Computed values

compound & symmetry & case & functional & remark & result \\
\hline
NaSnN (sodium tin nitride) & No. 186 & - & r2SCAN+rVV10 & - & net moment 0.00 μB/atom \\
In2SnTe & P-4m2 & (112) surface & DFT (r2SCAN) & - & surface energy 0.37 J/m2 \\
CuHf15O32 (copper hafnium oxide) & No. 1 & - & PBE0 & - & volume 11.1 Å³/atom \\
Cs12PdIr3F28 (cesium palladium iridium fluoride) & No. 71 & - & DFT (r2SCAN) & the magnetic order is undecided & largest atomic moment 0.52 μB; magnetisation 0.04 T; lead of parallel spins over the best other order 0.0 meV per magnetic atom \\
Zn2GaO2N & No. 36 & point defect H_i & r2SCAN, against HSE06's band edges & - & formation energy of interstitial H⁺ at the valence-band top -0.84 eV \\
Rb2HfSi3O9 & P63/m & - & r2SCAN+rVV10 & - & calculated band gap 5.61 eV \\
chalcopyrite MgSiAs2 & I-42d & (110) surface & the study of adsorption in HSE06+D4 (starting from r2SCAN+rVV10's structures) & - & adsorption energy of C by HSE06+D4 3.27 eV \\
Cu2AlBSe4 & No. 82 & - & hybrid DFT (HSE06) & - & calculated band gap 2.65 eV \\
Nd2Sn2O7 & Fd-3m & (110) surface & DFT (r2SCAN) & 4f levels left out & ionization energy 5.86 eV \\
MgAl2GeN4 & I-42m & interstitial Fe & r2SCAN, against HSE06's band edges & - & defect's donor level, below the conduction-band bottom 1.49 eV; defect's acceptor level, above the valence-band top 4.53 eV; defect's deepest level, from the nearer band edge 1.99 eV \\
HoAsSe & No. 62 & - & DFT (r2SCAN) & 4f moments left out & net moment 0.00 μB/atom \\
Sc3Si5 (scandium silicide) & No. 189 & (11-20) slab & DFT-PBEsol & - & surface energy 1.40 J/m2 \\
RuGe2 (ruthenium germanide) & No. 12 & - & DFT (r2SCAN) & - & elongation of the equilibrium shape 1.12; flatness of the equilibrium shape 1.18; share of the equilibrium shape on its main form of face 17.3 %; mean surface energy of the equilibrium shape 1.29 J/m²; formation energy of a 5 nm particle -0.063 eV per atom; sphericity of the equilibrium shape 0.92 \\
Mn3CoSi4 (manganese cobalt silicide) & No. 146 & (11-20) slab, slab: large & the study of adsorption in BEEF-vdW (on RPBE's structures) & - & spread of the adsorption energy of N over BEEF-vdW's ensemble 0.25 eV; spread of the adsorption energy of O over BEEF-vdW's ensemble 0.24 eV; spread of the adsorption energy of N less that of O over BEEF-vdW's ensemble 0.17 eV \\
CuZn2AlSe4 & I-42m & - & DFT (r2SCAN) & - & energy of formation -0.80 eV/atom \\
SrHfO3 (strontium hafnium oxide) & No. 148 & - & DFT (r2SCAN) & - & net moment 0.00 μB/atom \\